crystal; symmetry; case; functional; remark; result
Hf0.5Zr0.5O2 (polar orthorhombic, No. 29) doped with Gd and Ta on 12.5% and 12.5% of the cation sites respectively; -; σ = 0, Hf12Zr12Gd4Ta4O64 SQS (one configuration), homogeneous P reversal through Pbcm, O anions traversing the metal planes; LDA; not checked against measurements; "polarization reversal barrier 128.5 meV per formula unit; total energy change on polarization reversal with the dopant configuration frozen 0.3 meV per formula unit; half the switched polarization along c 66.5 μC/cm²"
one He atom on free-standing pristine monolayer 1T-HfS2; -; -; r2SCAN+rVV10; "r2SCAN+rVV10 missed its lab check on the few such cases measured; bonds of the sheet break open"; "E_TS − E_sheet − E_gas for permeation 3.49 eV; permeation barrier from the physisorbed state 3.50 eV"
HfZn22; Fd-3m; -; optB88-vdW//rev-vdW-DF2; not checked against measurements; "harmonic ΔG of formation at 200 °C -0.037 eV atom⁻¹; harmonic ΔG of formation at 300 °C -0.037 eV atom⁻¹; harmonic ΔG of formation at 400 °C -0.037 eV atom⁻¹"
adsorbate-free Cu2O(111); -; ordered monolayer of the amine C18H39N (R-NH2 → RNH2*, R = octadecyl), 3.23 molecules/nm², 1 per cell; BEEF-vdW on rev-vdW-DF2 geometries; "this kind of calculation missed its lab check; such changes were mostly too negative; a non-stoichiometric surface may be more stable; includes a rearrangement of the surface"; coating-induced vacuum level shift without band bending -2.41 eV